Calculations on intergranular diffusion of F in fcc Ir along the (321)[-111] symmetric tilt CSL boundary (Σ7) with GGA-PBEsol (remark: the same calculation in r2SCAN missed its lab check) yield a total activation energy for diffusion along [-111] of 1.76 eV, a total activation energy for diffusion along [1-45] of 2.48 eV, a minimum activation energy over directions, referenced to bulk diffusion of -1.51 eV and a segregation-corrected activation energy difference, Qgb + E_seg − Q_bulk (easiest direction) of -3.15 eV.
With GGA-PBEsol, we obtain for W diffusion along the (11-22)[1-100] symmetric tilt grain boundary in hcp Ru (remark: the same calculation in r2SCAN missed its lab check) a total activation energy for diffusion along [1-100] of 4.55 eV, a total activation energy for diffusion along [11-2-3] of 3.86 eV, a minimum activation energy over directions, referenced to bulk diffusion of -1.69 eV and a segregation-corrected activation energy difference, Qgb + E_seg − Q_bulk (easiest direction) of -1.87 eV.
With GGA-PBEsol, we obtain for Nb diffusion along the Σ7 (321)[-111] symmetric tilt grain boundary in bcc Mo (remark: the same calculation in r2SCAN missed its lab check) a total activation energy for diffusion along [-111] of 3.08 eV and a total activation energy for diffusion along [1-45] of 3.61 eV.
Calculations on Ag diffusion in bulk Rh with r²SCAN (remark: this method missed its lab check) yield a Q (formation + migration) of 3.45 eV.
With RPBE, we obtain for Te diffusion in bulk fcc Ag (remark: the same calculation in r2SCAN missed its lab check) a Q (formation + migration) of 0.99 eV.
Calculations on Ti diffusion along the Σ7 (321)[-111] symmetric tilt grain boundary in fcc Al with RPBE (remark: the same calculation in r2SCAN missed its lab check; metastable, as the host can rebuild around the defect) yield a total activation energy for diffusion along [-111] of 1.39 eV, a total activation energy for diffusion along [1-45] of 1.39 eV, a minimum activation energy over directions, referenced to bulk diffusion of -0.67 eV and a segregation-corrected activation energy difference, Qgb + E_seg − Q_bulk (easiest direction) of -0.66 eV.
Calculations on Y diffusion along the coincidence interface of Rh(111) with Al-terminated α-Al2O3(0001) (matched at 3:1 surface cells, rotated by 30°, Al2O3 strained by -2.2% and -2.2%) with RPBE (remark: the same calculation in r2SCAN missed its lab check; an idealized interface; the cell's two interfaces act on each other across the thin layer) yield a total activation energy for diffusion along [-101] of 2.03 eV, a total activation energy for diffusion along [1-21] of 2.03 eV, a minimum activation energy over directions, referenced to bulk diffusion of -0.87 eV and a segregation-corrected activation energy difference, Qgb + E_seg − Q_bulk (easiest direction) of -2.93 eV.
Calculations on Al diffusion along the coincidence interface of Cu(111) with two sheets of 2H-MoS2 (domain-matched at 19:12 surface unit cells, 6.6° twist, MoS2 carrying strains of -0.2% and -0.2%) with rev-vdW-DF2 (remark: the same calculation in r2SCAN missed its lab check; an idealized interface) yield a total activation energy for diffusion along [-101] of 1.44 eV, a total activation energy for diffusion along [1-21] of 1.44 eV, a minimum activation energy over directions, referenced to bulk diffusion of -0.33 eV and a segregation-corrected activation energy difference, Qgb + E_seg − Q_bulk (easiest direction) of -0.25 eV.
With RPBE, we obtain for Si diffusion along the Σ3 (110) twist grain boundary in bcc W (remark: the same calculation in r2SCAN missed its lab check) a total activation energy for diffusion along [1-12] of 4.13 eV, a total activation energy for diffusion along [1-1-1] of 4.13 eV, a minimum activation energy over directions, referenced to bulk diffusion of -0.56 eV and a segregation-corrected activation energy difference, Qgb + E_seg − Q_bulk (easiest direction) of -0.87 eV.
Calculations on H diffusing through the bulk of bcc Nb with RPBE (remark: the same calculation in r2SCAN missed its lab check) yield a Q (formation + migration) of 0.15 eV.
With GGA-PBEsol, we obtain for boundary diffusion of B along the commensurate (coincidence) Cu(111)/3C-SiC(111) interface, Si termination (domain-matched at 13:9 surface unit cells, 13.9° twist, SiC carrying strains of -1.4% and -1.4%) (remark: the same calculation in r2SCAN missed its lab check; an idealized interface) a total activation energy for diffusion along [-101] of 1.43 eV, a total activation energy for diffusion along [1-21] of 1.43 eV, a minimum activation energy over directions, referenced to bulk diffusion of 0.45 eV and a segregation-corrected activation energy difference, Qgb + E_seg − Q_bulk (easiest direction) of -0.56 eV.
With GGA-PBEsol, we obtain for O diffusion along the coincidence interface of Rh(111) with β-Si3N4(0001) (matched at 25:3 surface cells, rotated by 30°, Si3N4 strained by 2% and 2%) (remark: the same calculation in r2SCAN missed its lab check; an idealized interface; metastable, as the host can rebuild around the defect) a total activation energy for diffusion along [-101] of 1.59 eV, a total activation energy for diffusion along [1-21] of 1.59 eV, a minimum activation energy over directions, referenced to bulk diffusion of 0.10 eV and a segregation-corrected activation energy difference, Qgb + E_seg − Q_bulk (easiest direction) of -2.41 eV.
Calculations on boundary diffusion of Sn along the commensurate (coincidence) Rh(111)/3C-SiC(111) interface, Si termination (domain-matched at 4:3 surface unit cells, 30° twist, SiC carrying strains of 0.7% and 0.7%) with r²SCAN (remark: this method missed its lab check; an idealized interface) yield a total activation energy for diffusion along [-101] of 2.94 eV, a total activation energy for diffusion along [1-21] of 2.94 eV, a minimum activation energy over directions, referenced to bulk diffusion of -0.48 eV and a segregation-corrected activation energy difference, Qgb + E_seg − Q_bulk (easiest direction) of -0.60 eV.